Computed values

Crystal	Symmetry	Method	ΔE relative to R3m [meV atom⁻¹]
rock-salt carborundum	Fm3̄m	GFN1-xTB (tight binding)	823.2